Simulation summary

* ZrMn2B2 (I4/mmm), (1 0 0) surface plane, film 10.1 angstroms in thickness: HISS (remark: doubtful: it includes the strain energy of another functional's geometry) specific surface energy 1.73 J m-2
* CuGeNO (Pmc21), (0 1 0) surface plane, film 13.5 angstroms in thickness: PBEsol specific surface energy 1.39 J m-2
* IrRh2 (I41/amd), (0 0 1) surface plane, film 11.4 angstroms in thickness: r2SCAN+SOC (remark: doubtful: it includes the strain energy of another functional's geometry) specific surface energy 2.95 J m-2
* FeGaGe (Fddd), (0 1 0) surface plane, film 4.3 angstroms in thickness: PBEsol specific surface energy 1.43 J m-2
* La2BiTe (I41/amd), (0 0 1) surface plane, film 9.7 angstroms in thickness: LDA (remark: doubtful: it includes the strain energy of another functional's geometry) specific surface energy 0.58 J m-2
* Ca2AuO2Br (R-3m), (11-20) surface plane, film 7.5 angstroms in thickness: WC (remark: doubtful: it includes the strain energy of another functional's geometry) specific surface energy 0.81 J m-2
* Sc3NiC4 (Immm), (1 0 0) surface plane, film 6.8 angstroms in thickness: MACE-MPA-0 (machine-learned potential) specific surface energy 1.88 J m-2
* ordered In0.8Al0.2P (I-4m2), (1 0 0) surface plane, film 8.2 angstroms in thickness: HSE06 specific surface energy 0.71 J m-2